rock-salt HfC in Fm-3m, (001) surface, 6.9 Å film by PBEsol -> surface energy per unit area 2.00 J/m2; vs measured: HfC (phase not stated): mean surface energy = 1.825 J/m² (1773 K, multiphase equilibrium)
Heusler LiNi₂Sn(1 1 0) slab, 6.4 Å thin film by PBE -> surface energy per unit area 1.07 J/m2